The band of the O-H stretch of weakly hydrogen-bonded OH bonded to Si (the highest in wavenumber of 3 such; one mode per cell) at the reacting site after the step O-H* + HfI4 → O-HfI3* + HI on (101)-oriented alpha-cristobalite SiO₂ with 4.9 Q3 Si-OH surface sites per nm² (1.6 nm² per periodic cell) was studied in rev-vdW-DF2 (remark: the product may have lower forms), where its mean length of the stretching bonds equals 0.974 Å.